DFT-PBE run on Ba₂CuHgS₄ in P4/mmm, neutral vacant Cu site (Va_Cu), 32-atom cell, chemical potentials of the pure elements (remark: doubtful: it includes the strain energy of another functional's geometry) finished: defect formation energy = 0.6 eV
MACE-MPA-0 (machine-learned potential) run on GaAl₂P₂Sb in P3m1, neutral vacant Ga site (Va_Ga), 24-atom cell, chemical potentials of the pure elements finished: defect formation energy = 2.9 eV
DFT (r2SCAN) run on ordered Mg₀.₇₅Cd₀.₂₅Cu₂ in P4̄m2, neutral antisite Cu on the Mg sublattice (Cu_Mg) (next to 12 Cu and 4 Mg), 24-atom cell, chemical potentials of the pure elements finished: defect formation energy = 0.9 eV
DFT-PBE run on Si₃Ge₂Sn in P3m1, neutral vacant Ge site (Va_Ge) (site 1 of 2), 24-atom cell, chemical potentials of the pure elements (remark: doubtful: it includes the strain energy of another functional's geometry) finished: defect formation energy = 1.9 eV